Simulation summary

Compound; Symmetry; Method; DOS near EF (about ±0.2 eV) [states/eV per atom]; Shear modulus (VRH average) [GPa]; Young's modulus E in the Hill approximation [GPa]; C11 [GPa]; C12 [GPa]; C13 [GPa]
tungsten tantalum boride (W₂TaB₂); P4/mbm; PBEsol; 0.483; 190.1; 476.8; 592.5; 167.7; 209.1